DFT results

In the lab, GaAs (F-43m) shows a hole mass of 0.5 m_e (averaged) and a melting point of 1510 K (sphalerite, congruent). When zinc-blende GaAs (F-43m) is calculated with DFT-r2SCAN, the directional harmonic mean hole mass ⟨1/m_h*⟩⁻¹ is 0.116 m_0 and the melting point is 1524 K.
We ran rVV10 on ZnSnS2 (P-6m2) and found that its directional harmonic mean hole mass ⟨1/m_h*⟩⁻¹ is 1.315 m_0.
We ran MS2 on In3I2Br (P-6m2) and found that its directional harmonic mean hole mass ⟨1/m_h*⟩⁻¹ is 0.223 m_0.
When hafnium titanate (Pmn2_1) is calculated with DFT-r2SCAN, the directional harmonic mean hole mass ⟨1/m_h*⟩⁻¹ is 2.024 m_0.
When ZnCdSe2 (P6_3mc) (+3% biaxial strain in (0001), no Poisson relaxation) is calculated with DFT-PBEsol, the directional harmonic mean hole mass ⟨1/m_h*⟩⁻¹ is 0.170 m_0, the E_strain is 15.60 meV/atom and the mean in-plane normal stress in the tension-positive convention is 3.315 GPa.
When TiZrBa2O6 (P4/mmm) (shear strain of +1.5% between the [001] and [100] directions) is calculated with DFT-PBE, the directional harmonic mean hole mass ⟨1/m_h*⟩⁻¹ is 1.214 m_0.
When LaNaSeTe (R3m) is calculated with DFT-PBE, the directional harmonic mean hole mass ⟨1/m_h*⟩⁻¹ is 0.645 m_0.
When Al3Ga2YN6 (Cm) is calculated with DFT-PBE (remark: doubtful), the directional harmonic mean hole mass ⟨1/m_h*⟩⁻¹ is 2.323 m_0.
We ran DFT-r2SCAN on Al8AsPSb6 (Amm2) (remark: doubtful) and found that its directional harmonic mean hole mass ⟨1/m_h*⟩⁻¹ is 0.338 m_0.
We ran revPBE on SnBaS3 (P6_3/mmc) and found that its directional harmonic mean hole mass ⟨1/m_h*⟩⁻¹ is 0.658 m_0, its stiffness matrix element C11 is 67.16 GPa, its stiffness matrix element C12 is 24.46 GPa, its stiffness matrix element C13 is 9.58 GPa and its stiffness matrix element C33 is 91.78 GPa.
When silver metavanadate (Fd-3m) (with the lattice vectors of AgTaO3) is calculated with DFT-PBE, the directional harmonic mean hole mass ⟨1/m_h*⟩⁻¹ is 0.887 m_0.
When sodium chromate (Cmcm) is calculated with DFT-r2SCAN, the directional harmonic mean hole mass ⟨1/m_h*⟩⁻¹ is 3.283 m_0.
We ran DFT-PBEsol on ScLuCsCAs (P4_2mc) and found that its directional harmonic mean hole mass ⟨1/m_h*⟩⁻¹ is 0.745 m_0 and its total energy with respect to the P4mm-ordered phase is 1.032 meV/atom.
When MnCuRbS2 (I-4m2) (ε_biax = +0.5% in the (100) plane) is calculated with DFT-PBEsol, the directional harmonic mean hole mass ⟨1/m_h*⟩⁻¹ is 1.106 m_0, the maximum local spin moment is 3.615 μ_B, the E_strain is 0.182 meV/atom and the mean in-plane normal stress in the tension-positive convention is 0.426 GPa.
We ran GFN1-xTB (tight binding) on MoW2S5Se (Cm) (ε_[010] = +2%, uniaxial) and found that its directional harmonic mean hole mass ⟨1/m_h*⟩⁻¹ is 0.996 m_0.
When magnesium metasilicate (C2/m) (ε_biax = -1% in the (001) plane) is calculated with DFT (LDA) (remark: doubtful), the directional harmonic mean hole mass ⟨1/m_h*⟩⁻¹ is 8.096 m_0.